Simulation summary

CuZnO2 (P3m1, No. 156), substitutional chlorine on the oxygen site (site 2 of 6), substitution level 1/18 by PBEsol -> density of states within about 0.4 eV of the Fermi level 0.625 states/eV per atom
B2 AlIr, neutral aluminum-on-iridium antisite defect, 32 atoms per supercell by PBEsol (remark: doubtful) -> density of states within about 0.4 eV of the Fermi level 0.258 states/eV per atom
Sc2AlCu (P4/mmm, No. 123) by PW91 -> density of states within about 0.4 eV of the Fermi level 0.825 states/eV per atom
Hf3Ti5Si8 (Pm, No. 6), substitutional aluminum on the silicon site (site 8 of 8), 6.25% Al substitution by PBE -> density of states within about 0.4 eV of the Fermi level 0.376 states/eV per atom
TiHf2NbO8 (C2/m, No. 12), substitutional fluorine on the oxygen site (next to 2 Hf and 1 Nb), 6.25% F substitution by r2SCAN (remark: doubtful) -> density of states within about 0.4 eV of the Fermi level 0.421 states/eV per atom
Ge2Si5C (Pm, No. 6), neutral carbon vacancy, 32 atoms per supercell by PBE -> density of states within about 0.4 eV of the Fermi level 0.170 states/eV per atom
Ga2Al3 (C2/m, No. 12), substitutional lithium on the gallium site, substitution level 1/12 by PBEsol (remark: doubtful) -> density of states within about 0.4 eV of the Fermi level 0.367 states/eV per atom
molybdenum (Mo) (Im-3m, No. 229), magnesium substitutional, substitution level 1/32 by LDA -> density of states within about 0.4 eV of the Fermi level 0.580 states/eV per atom